First-principles data

* triclinic GdAl31O48 (P1): r²SCAN (remark: the magnetic order is undecided) maximum local moment m_max 6.77 μB, saturation magnetic polarisation J_s 0.12 T, energetic preference for ferromagnetism over the lowest-lying alternative ordering 0.0 meV per magnetic atom
* scandium orthoaluminate perovskite: PBE0 E_form -3.44 eV/atom
* monoclinic SrFe7Sc15InS32 (Cm): r²SCAN crystallographic density D_x 3.20 g/cm³, decomposition energy (negative if stable) 47 meV per atom, atomization energy per atom 5.11 eV/atom
* Sc2AlN (C2/c): r²SCAN crystallographic density D_x 3.37 g/cm³, decomposition energy (negative if stable) 116 meV per atom, atomization energy per atom 5.35 eV/atom, electronic DOS g(E_F) 0.33 per eV per atom
* Pt2Zn (Pnma), (001) surface: r²SCAN surface energy 1.74 J m-2
* rhombohedral Cu2O3 (copper sesquioxide) (R-3c): r²SCAN+U E_form -0.48 eV/atom
* cubic FeGa4 (Im-3m): r²SCAN volume 17.0 Å3/atom
* triclinic Ti4N5 (P-1), slab: large: RPBE (remark: −0.14 eV on another face) ΔE_H* − ΔE_Cl* (RPBE) 0.28 eV
* HfTiMn2FeSi (Cmc21): r²SCAN crystallographic density D_x 8.23 g/cm³, decomposition energy (negative if stable) 42 meV per atom, atomization energy per atom 4.89 eV/atom, electronic DOS g(E_F) 0.86 per eV per atom
* orthorhombic LiMgPt2Ru3IrO16 (Imm2): r²SCAN E_form -1.13 eV/atom
* cubic PtCuZn2(331) surface (Fm-3m): r²SCAN+rVV10 WF 4.67 eV
* cubic PtCuBe2 (Fm-3m): MS2 crystallographic density D_x 11.03 g/cm³, electronic DOS g(E_F) 0.30 per eV per atom
* triclinic SrCu7Mn4Ge4PSe15 (P1): r²SCAN bulk modulus K 56 GPa
* tetragonal ZnBeSiO4 (I-4): DD-r²SCANH with spin-orbit coupling difference between the lowest direct and fundamental band gaps (E_dir − E_g) in DD-r2SCANH 0.38 eV
* trigonal InGa2Hf3Se9 (P-31m): r²SCAN+rVV10 crystallographic density D_x 6.49 g/cm³, decomposition energy (negative if stable) 11 meV per atom, atomization energy per atom 4.72 eV/atom
* orthorhombic Ag2HgSiO4 (Fmm2): r²SCAN+rVV10 crystallographic density D_x 7.48 g/cm³, decomposition energy (negative if stable) 81 meV per atom, atomization energy per atom 4.16 eV/atom
* Ca3Pd12Ag (Im-3m): BEEF-vdW E_form -0.41 eV/atom
* tetragonal CsSc8Ge4N3 (P4/mmm): r²SCAN magnetization M 0.00 μB/atom
* tetragonal Al8Ge (I4/mmm): r²SCAN bulk modulus K 88 GPa
* orthorhombic K3InAs2(100) surface (Ibam): r²SCAN+rVV10 surface energy 0.27 J m-2
* orthorhombic K2AcF5 (Cmcm): HSE calculated minimum direct band gap 8.08 eV, calculated band gap in the presence of spin-orbit coupling 7.90 eV
* trigonal TiSi15C16 (P3m1): r²SCAN rigidity modulus 178 GPa, modulus of elasticity in tension 422 GPa
* tetragonal ordered Ta0.8Nb0.2C (I4/m), hydrogen in an interstitial position (H_i): r²SCAN binding energy (BE) of one additional H atom -2.00 eV, relaxation volume of one H interstitial 3.5 Å³, change in total magnetization of the cell upon insertion of one H atom 0.00 μB
* cubic CaPdCu4 (F-43m), helium in an interstitial position (He_i): r²SCAN change in total magnetization of the cell upon insertion of one He atom 0.00 μB